Simulation summary

Formula & Symmetry & Method & Result \\
\hline
LaTi2Fe9 & R-3m & DFT (r2SCAN) & Vzz at the La nucleus -10.1 ×10²¹ V/m²; asymmetry parameter η of the La EFG tensor 0.00; La NQCC (absolute value) 50.2 MHz; highest-frequency La NQR line 10.8 MHz; Vzz at the Ti nucleus -0.29 ×10²¹ V/m²; asymmetry parameter η of the Ti EFG tensor 0.00 \\
MgZrSb & I4/mmm & DFT (r2SCAN) & Vzz at the Mg nucleus -1.42 ×10²¹ V/m²; asymmetry parameter η of the Mg EFG tensor 0.00; Mg NQCC (absolute value) 6.84 MHz; highest-frequency Mg NQR line 2.05 MHz; Vzz at the Zr nucleus -4.85 ×10²¹ V/m²; asymmetry parameter η of the Zr EFG tensor 0.96 \\
YRhZn & Cmcm & DFT (r2SCAN) & Vzz at the Y nucleus 6.07 ×10²¹ V/m²; asymmetry parameter η of the Y EFG tensor 0.46; Vzz at the Rh nucleus 6.44 ×10²¹ V/m²; asymmetry parameter η of the Rh EFG tensor 0.95; Vzz at the Zn nucleus 7.99 ×10²¹ V/m²; asymmetry parameter η of the Zn EFG tensor 0.29 \\
Cs2TlRhF6 & Fm-3m & DFT (r2SCAN) & Vzz at the Cs nucleus 0.00 ×10²¹ V/m²; Vzz at the Tl nucleus 0.00 ×10²¹ V/m²; Vzz at the Rh nucleus 0.00 ×10²¹ V/m²; Vzz at the F nucleus 14.3 ×10²¹ V/m²; asymmetry parameter η of the F EFG tensor 0.00 \\
RbTl2GaF6 & P21/c & DFT (r2SCAN) & Vzz at the Rb nucleus -5.54 ×10²¹ V/m²; asymmetry parameter η of the Rb EFG tensor 0.32; Rb NQCC (absolute value) 17.9 MHz; highest-frequency Rb NQR line 9.09 MHz; Vzz at the Tl nucleus -4.61 ×10²¹ V/m²; asymmetry parameter η of the Tl EFG tensor 0.75 \\
Ti10GaSb5 & I422 & DFT (r2SCAN) & Vzz at the Ga nucleus 8.30 ×10²¹ V/m²; asymmetry parameter η of the Ga EFG tensor 0.00; Ga NQCC (absolute value) 34.3 MHz; highest-frequency Ga NQR line 17.2 MHz \\
Hf4C2S & R-3m & DFT (r2SCAN) & Vzz at the C nucleus 0.17 ×10²¹ V/m²; asymmetry parameter η of the C EFG tensor 0.00; Vzz at the S nucleus 3.17 ×10²¹ V/m²; asymmetry parameter η of the S EFG tensor 0.00; S NQCC (absolute value) 5.32 MHz; highest-frequency S NQR line 2.66 MHz \\
LaPtAs & P63/mmc & DFT (r2SCAN) & Vzz at the As nucleus -13.1 ×10²¹ V/m²; asymmetry parameter η of the As EFG tensor 0.00; As NQCC (absolute value) 98.3 MHz; highest-frequency As NQR line 49.1 MHz \\
AmOCl & P4/nmm & DFT (r2SCAN) & Vzz at the O nucleus -1.31 ×10²¹ V/m²; asymmetry parameter η of the O EFG tensor 0.00; O NQCC (absolute value) 0.813 MHz; highest-frequency O NQR line 0.244 MHz; Vzz at the Cl nucleus -1.03 ×10²¹ V/m²; asymmetry parameter η of the Cl EFG tensor 0.00 \\
Al2(AsO4)(OH)3 & C2/m & DFT (r2SCAN) & Vzz at the As nucleus 3.13 ×10²¹ V/m²; asymmetry parameter η of the As EFG tensor 0.62; As NQCC (absolute value) 23.5 MHz; highest-frequency As NQR line 12.5 MHz \\
Ti2MoCu & P4/mmm & DFT (r2SCAN) & Vzz at the Ti nucleus 2.08 ×10²¹ V/m²; asymmetry parameter η of the Ti EFG tensor 0.00; Ti NQCC (absolute value) 12.4 MHz; highest-frequency Ti NQR line 2.66 MHz; Vzz at the Mo nucleus 8.63 ×10²¹ V/m²; asymmetry parameter η of the Mo EFG tensor 0.00 \\
CoRuF5 & C2/c & r2SCAN+U & Vzz at the Co nucleus 6.98 ×10²¹ V/m²; asymmetry parameter η of the Co EFG tensor 0.58; Co NQCC (absolute value) 70.9 MHz; highest-frequency Co NQR line 14.6 MHz; Vzz at the Ru nucleus -19.2 ×10²¹ V/m²; asymmetry parameter η of the Ru EFG tensor 0.35 \\
SrP3 & C2/m & DFT (r2SCAN) & Vzz at the Sr nucleus 3.82 ×10²¹ V/m²; asymmetry parameter η of the Sr EFG tensor 0.85; Sr NQCC (absolute value) 28.2 MHz; highest-frequency Sr NQR line 4.40 MHz \\
CaCo6Ga6 & Immm & DFT (r2SCAN) & Vzz at the Ca nucleus -1.03 ×10²¹ V/m²; asymmetry parameter η of the Ca EFG tensor 0.07; Ca NQCC (absolute value) 1.02 MHz; highest-frequency Ca NQR line 0.218 MHz \\
Sr2ZnGe2Si & P63/mmc & DFT (r2SCAN) & Vzz at the Sr nucleus 0.77 ×10²¹ V/m²; asymmetry parameter η of the Sr EFG tensor 0.00; Sr NQCC (absolute value) 5.72 MHz; highest-frequency Sr NQR line 0.953 MHz; Vzz at the Zn nucleus 12.4 ×10²¹ V/m²; asymmetry parameter η of the Zn EFG tensor 0.00 \\
C10H10BrF6N2P & P21/c & r2SCAN+rVV10 & Vzz at the Br nucleus 125 ×10²¹ V/m²; asymmetry parameter η of the Br EFG tensor 0.02; Br NQCC (absolute value) 935 MHz; highest-frequency Br NQR line 468 MHz \\
ordered Cs0.5Li0.5CuCl2 & I222 & r2SCAN+rVV10 & Vzz at the Cl nucleus 9.52 ×10²¹ V/m²; asymmetry parameter η of the Cl EFG tensor 0.24; Cl NQCC (absolute value) 18.8 MHz; highest-frequency Cl NQR line 9.50 MHz \\
CaPdN & P42/mmc & DFT (r2SCAN) & Vzz at the Ca nucleus -0.61 ×10²¹ V/m²; asymmetry parameter η of the Ca EFG tensor 0.00; Ca NQCC (absolute value) 0.603 MHz; highest-frequency Ca NQR line 0.129 MHz; Vzz at the N nucleus -1.42 ×10²¹ V/m²; asymmetry parameter η of the N EFG tensor 0.17 \\
Sc4Ni2PdZn & R-3m & DFT (r2SCAN) & Vzz at the Ni nucleus 0.39 ×10²¹ V/m²; asymmetry parameter η of the Ni EFG tensor 0.00; Ni NQCC (absolute value) 1.54 MHz; highest-frequency Ni NQR line 0.768 MHz; Vzz at the Pd nucleus -0.46 ×10²¹ V/m²; asymmetry parameter η of the Pd EFG tensor 0.00 \\
BaNiSn3 & I4mm & DFT (r2SCAN) & Vzz at the Ba nucleus 1.84 ×10²¹ V/m²; asymmetry parameter η of the Ba EFG tensor 0.00; Ba NQCC (absolute value) 10.5 MHz; highest-frequency Ba NQR line 5.25 MHz; Vzz at the Ni nucleus -1.92 ×10²¹ V/m²; asymmetry parameter η of the Ni EFG tensor 0.00 \\
Rb3Tl3SrBr8 & R-3m & r2SCAN+rVV10 & Vzz at the Rb nucleus -1.75 ×10²¹ V/m²; asymmetry parameter η of the Rb EFG tensor 0.70; Rb NQCC (absolute value) 5.63 MHz; highest-frequency Rb NQR line 3.04 MHz; Vzz at the Tl nucleus 3.29 ×10²¹ V/m²; asymmetry parameter η of the Tl EFG tensor 0.63 \\
Sc3CrMn8 & P1 & DFT (r2SCAN) & Vzz at the Cr nucleus -1.09 ×10²¹ V/m²; asymmetry parameter η of the Cr EFG tensor 0.11; Cr NQCC (absolute value) 3.96 MHz; highest-frequency Cr NQR line 1.98 MHz \\
TlInBr4 & P2/c & r2SCAN+rVV10 & Vzz at the In nucleus 1.59 ×10²¹ V/m²; asymmetry parameter η of the In EFG tensor 0.29; In NQCC (absolute value) 29.7 MHz; highest-frequency In NQR line 4.91 MHz \\
NaHgCl3 & Pnma & r2SCAN+rVV10 & Vzz at the Na nucleus -0.36 ×10²¹ V/m²; asymmetry parameter η of the Na EFG tensor 0.90; Na NQCC (absolute value) 0.895 MHz; highest-frequency Na NQR line 0.504 MHz \\